Simulation summary

Task: estimate the r²SCAN result for aluminum substituted for silicon at the (113) twin boundary in C54-structured TiSi₂ (substitutional on the Si sublattice, 1.8 Å from the grain-boundary plane, coverage 1 atom per 0.72 nm², cell with a shortest and c longest) (remark: not checked against measurements).
Answer: E_seg relative to a substitutional site in bulk TiSi₂ (negative if bound) -0.26 eV